Computed values

We ran TASK on r2SCAN geometries on bulk ZnTe (F-43m) in which 1.56% of the zinc sites are occupied by gallium (impurity density 2.8×10²⁰ cm⁻³) (ordered neutral dopants, r2SCAN+rVV10 lattice parameters of the pristine host, spin-orbit coupling neglected) (remark: not checked against measurements) and found that its computed minority-spin in-gap impurity band centroid above the valence band edge is 2.45 eV, its computed E_min − EV for the minority-spin impurity band in the band gap is 2.22 eV, its computed in-gap IB maximum, E_max − Ev (minority spin) is 2.50 eV, its fractional occupancy of the in-gap impurity band in the minority-spin channel is 0.0 %, its projection of the spin-down (minority) in-gap impurity band onto the Ga atom is 34 % and its combined contribution of the sites adjacent to the Ga dopant to the spin-minority defect band in the gap is 46 %. We ran LAK on r2SCAN geometries on cubic BN (F-43m) with Mg at 1.56% of the B positions and a dopant density of 1.3 × 10²¹ /cm³ (periodic charge-neutral doping, pristine r2SCAN lattice constants, SOC not included) (remark: not checked against measurements; its carriers are neither clearly free nor bound; the valence band edge is ill-defined) and found that its computed minority-spin in-gap impurity band centroid above the valence band edge is 0.18 eV, its computed E_min − EV for the minority-spin impurity band in the band gap is 0.10 eV, its computed in-gap IB maximum, E_max − Ev (minority spin) is 0.29 eV, its fractional occupancy of the in-gap impurity band in the minority-spin channel is 51 %, its projection of the spin-down (minority) in-gap impurity band onto the Mg atom is 4 % and its combined contribution of the sites adjacent to the Mg dopant to the spin-minority defect band in the gap is 39 %. We ran LAK on r2SCAN geometries on Si (Fd-3m) with Mg on 1.56% of the Si sites (7.7×10²⁰ cm⁻³) (periodic array of neutral dopants, at the undoped r2SCAN lattice, no spin-orbit coupling) (remark: not checked against measurements; its carriers are neither clearly free nor bound; the valence band edge is ill-defined) and found that its computed minority-spin in-gap impurity band centroid above the valence band edge is 0.40 eV, its computed E_min − EV for the minority-spin impurity band in the band gap is 0.28 eV, its computed in-gap IB maximum, E_max − Ev (minority spin) is 0.56 eV, its fractional occupancy of the in-gap impurity band in the minority-spin channel is 5 %, its projection of the spin-down (minority) in-gap impurity band onto the Mg atom is 6 % and its combined contribution of the sites adjacent to the Mg dopant to the spin-minority defect band in the gap is 38 %. We ran r2SCAN meta-GGA on Ge-substituted InAlP2 (P-4m2, 3.12% of Al atoms replaced, dopant density 3.4×10²⁰ cm⁻³) (long-range-ordered alloy, regularly spaced neutral dopants, constrained to the pristine r2SCAN cell, no SO coupling) (remark: not checked against measurements) and found that its computed minority-spin in-gap impurity band centroid above the valence band edge is 1.87 eV, its computed E_min − EV for the minority-spin impurity band in the band gap is 1.62 eV, its computed in-gap IB maximum, E_max − Ev (minority spin) is 1.95 eV, its fractional occupancy of the in-gap impurity band in the minority-spin channel is 5 %, its projection of the spin-down (minority) in-gap impurity band onto the Ge atom is 27 % and its combined contribution of the sites adjacent to the Ge dopant to the spin-minority defect band in the gap is 39 %.